r2SCAN+U run on Ba2Cu3AmO6 in P4/mmm finished: mean atomic volume = 15.0 Å^3/atom
r²SCAN run on monoclinic Zr2CuSb in #11, 121Sb Mössbauer spectrum finished: Sb Mössbauer isomer shift with respect to InSb = 2.27 mm/s, antimony nuclear quadrupole coupling e²Qq = 1.23 mm/s, zz component of the Sb electric-field-gradient tensor in its principal axis system = -2.80 ×10²¹ V/m², quadrupole asymmetry parameter for antimony = 0.31